Calculated properties

otherwise H-saturated Si(001)(2×1), reaction SiHCl(g) → SiHCl* (addition to dangling bonds; the Si atom bridges the two sites) at the two atoms of one dimer (bare Ge and bare Ge), slab model with a 2.36 nm² lateral cell
functional: transition-state theory on rev-vdW-DF2//r2SCAN+rVV10
remark: r2SCAN+rVV10 missed its lab check on barriers; a barrierless path may exist
log10 k_ads→TS (k in s⁻¹) at 400 °C: 11.7
log10 k_ads→TS (k in s⁻¹) at 600 °C: 11.9
log10 k_ads→TS (k in s⁻¹) at 800 °C: 12.0
log10 k_ads→TS (k in s⁻¹) at 1000 °C: 12.1

amorphous SiO2 surface with an OH density of 4.1 nm⁻², reaction O-H* + SiH3(NSi2H6) → O-SiH3* + disilazane (first ligand exchange), slab model with a 1.45 nm² lateral cell
functional: transition-state theory on ωB97M-V//r2SCAN+rVV10 with a CCSD(T) cluster correction
remark: r2SCAN+rVV10 missed its lab check on barriers; one patch of a glass that a learned potential made
log10 k_ads→TS (k in s⁻¹) at 300 °C: 5.3
log10 k_ads→TS (k in s⁻¹) at 400 °C: 6.1

Si(111):H (one H per top-layer Si), reaction Si-H* + GaMe3 → Si-GaMe2* + CH4 (ligand exchange on a hydrogen-ended surface), simulation box cross-sectional area: 1.15 nm2
functional: transition-state theory on r2SCAN+rVV10
remark: not checked against measurements
log10 surface reaction rate constant (s⁻¹, from the adsorbed state, 300 °C): 1.9
log10 surface reaction rate constant (s⁻¹, from the adsorbed state, 400 °C): 3.4